formula	symmetry	system	theory	remark	result
cyclo[C(CHCH3)CHCHCHCH] adsorbed on Co/Si-terminated CoSi2(110)	-	-	rev-vdW-DF2	this method missed its lab check on binding energies	ΔG_ads (harmonic approximation, 200 °C, 10 Pa) -0.66 eV; ΔG_ads (harmonic approximation, 300 °C, 10 Pa) -0.33 eV; ΔG_ads (harmonic approximation, 400 °C, 10 Pa) -0.01 eV
Zn on Hf's site near the interface of amorphous HfO2 on amorphous InGaZnO4	-	2.6 Å into the amorphous HfO2 from interface 2, at a site bonded to 6 O	HSE	one site in one model; includes a wider rearrangement of the stack; this method missed its lab check	disproportionation energy U_eff for 2 D^q → D^(q+1) + D^(q−1), q = -1 -0.55 eV
amorphous gallium zinc oxide with an atomic Ga:Zn ratio of 1:2	-	O atom (bonded to 1 Ga and 2 Zn; 3.59 Å from the defect) at an O vacancy holding one H (charge -1; as H on metal; the missing O was bonded to 1 Ga and 3 Zn; nearest metals Zn at 1.8 Å, Zn at 1.9 Å, Zn at 1.9 Å, Ga at 2.3 Å and Zn at 3.2 Å)	r²SCAN	not checked against measurements; a learned potential made the glass; metals trap two of the electrons, and in HSE06 such forms are almost never as stable as charge +1; without the cell's charged background, about 0.2 eV higher per unit of positive charge; with the core hole its sign may differ	O 1s XPS binding energy shift (initial-state approximation) referenced to the mean of all O sites in the defect-free film -0.86 eV; initial-state contribution to the O 1s binding energy shift, referenced to the same atom with no defect present -0.30 eV
Al(CH3)3 adsorbed on Al/Ni-terminated NiAl(110) precovered with 3.0 (EtCp) per nm²	-	1.64 nm² cell	rev-vdW-DF2	it may split as it lands	max. Al-C bond length (adsorbate) 2.00 Å
a-In–Ga–Zn–O with cation ratio In:Ga:Zn = 3:2:1	-	O atom (bonded to 3 In and 1 Zn at 2.02 to 2.34 Å), undefected host, quenched structure no. 6	r²SCAN	such values missed their lab check; a learned potential made the glass	C_Q(¹⁷O) 2.93 MHz; electric-field-gradient (EFG) asymmetry η 0.30
Hf on Al's site near the interface of amorphous HfO2 on amorphous Al2O3	-	1.1 Å into the amorphous Al2O3 from interface 1, at a site bonded to 5 O	r²SCAN	one site in one model; the glass itself may hold the carrier; not converged with the cell's size; the same calculation in HSE06 missed its lab check	+1/-1 CTL referenced to the VBM of amorphous HfO₂ 4.09 eV
zinc-blende GaAs	F-43m	Ir on Ga's site, charge +1, spin 1/2, about C3v symmetry, nucleus: Ir with 4 As at 2.38 to 2.40 Å, part of the defect and with the most spin	r2SCAN on HSE06 geometries	transition-metal guests' couplings missed their lab check; sensitive to the k-mesh; the orbital term is left out, and may be large; the isotropic part lacks core polarization; in a test radical the isotropic part was over 25% off the all-electron value	anisotropic ¹⁹³Ir hyperfine constant b (A∥ = a + 2b) 20.4 MHz
P	Cmce, No. 64	orthorhombic black phosphorus, a < c < b setting, relaxed uniaxial [100] tension	r2SCAN+rVV10	-	strain energy at 15% tensile strain 143.1 meV atom⁻¹; strain energy at 17.5% tensile strain 183.2 meV atom⁻¹; strain energy at 20% tensile strain 227.4 meV atom⁻¹
ordered In₀.₂₅Al₀.₇₅As	P4̄3m, No. 215	aluminum-site potassium (K_Al), alloy with ordered site occupancies	HSE	-	nearest-neighbour K–As distance, charge state -2 2.94 Å; magnitude of the K displacement from its lattice site for defect charge -2 0.78 Å
Cu substituting for Si at the (111) twin boundary in MnP-type NiSi	-	0.88 solute atoms per nm²	GGA-PBEsol	not checked against measurements; the solute's site lies off the boundary plane	segregation energy from the same sort of site in bulk NiSi (negative if bound) at the most stable site -0.02 eV
oxygen interstitial (O_i) in amorphous In₂O₃	-	at a site where it sits at charge 0 as a peroxide ion, one O bonded to In at 2.16 and 2.22 Å, the other O to In at 2.11, 2.33 and 2.53 Å, E_F at the CBM, referenced to ½O₂	HISS	a learned potential made the glass; not checked against measurements, and a related check on crystals missed; one site in one model	E^f (q = -2) -1.55 eV
sublimation Al2(C11H23NO3)2(Me)2(s) → Al2(C11H23NO3)2(Me)2(g) (C11H23NO3 has SMILES COCCN(CC(C)(C)[O-])CC(C)(C)[O-])	-	molecular solid crystallizing in P1̄, primitive cell containing 1 formula unit	PBE0-D4//rev-vdW-DF2	the same calculation in rev-vdW-DF2 missed its lab check on differences between like compounds	sublimation energy at 0 K without ZPE 156.4 kJ/mol; sublimation enthalpy ΔH_sub at 298 K 150.0 kJ/mol; dispersion component (D4) of the static energy of sublimation 178.7 kJ/mol